compound	space group	functional	volume [Å³ per atom]
Mg2CuAlTe4	I-42m	MACE-MPA-0 (machine-learned potential)	31.3